{"formula": "AlLiS2", "sg": "Pna21", "case": "start: r²SCAN", "xc": "G₀W₀@r2SCAN", "least direct gap by G0W0 from r2SCAN [eV]": 6.37, "excess of the least direct gap over the band gap by G0W0 from r2SCAN [eV]": 0.02}
{"formula": "SnZnCs2Te4", "sg": "I-42m", "case": "start: r²SCAN", "xc": "G₀W₀@r2SCAN", "least direct gap by G0W0 from r2SCAN [eV]": 2.52, "excess of the least direct gap over the band gap by G0W0 from r2SCAN [eV]": 0.50}